First-principles data

Compound  Space group  System  Theory  Lattice constant a [Å]  Lattice constant b [Å]  Lattice constant c [Å]  Density [g/cm³]  Mean distance to the nearest neighbour [Å]  Shortest distance from Sn to its first shell of neighbours [Å]
SnGeO3  C2/m  +1.5% biaxial strain in the (001) plane  r2SCAN+D3(BJ)  14.24  3.017  7.567  5.746  1.928  2.102